PET-OMat-S (machine-learned potential) run on In6NP3Sb2 [P3m1], -2.4% strain along [1-100], no Poisson relaxation finished: energy relative to the unstrained cell = 3.781 meV/atom, uniaxial stress, positive in tension = -1.859 GPa